compound; space group; system; functional; result
MgCN2; Pnma; -; HSE06 hybrid DFT; "calculated widest gap near the Fermi level 5.779 eV; calculated gap between filled and empty levels 5.779 eV"
SrZnB₂O₅; C2, #5; neutral B vacancy defect, calculated in a cell of 27 atoms; r2SCAN meta-GGA; "mean outward shift of the defect site's first shell of neighbours -0.126 Å; largest shift of a host atom 1.422 Å"